Computed values

With r²SCAN, we obtain for FeSbO₄ (111̄) (P2/c, #13) a surface energy per unit area of 1.12 J/m².
Calculations on Y₁₁NaC₆ (P3m1, #156) with r²SCAN yield a bulk modulus B of 52 GPa.